Formula & Space group & Functional & Result \\
\hline
Ta$_{2}$NbB$_{2}$ & P4/mbm & DFT-r2SCAN & rms Fermi velocity 6.64 10⁵ m/s; plasma energy along the a direction 4.32 eV; plasma frequency ω$_{p}$ along b 4.32 eV; intraband plasma frequency for c-axis polarisation 5.39 eV \\
RbAg2Au3 & P6/mmm & DFT-r2SCAN & ΔH$_{f}$ -0.16 eV per atom \\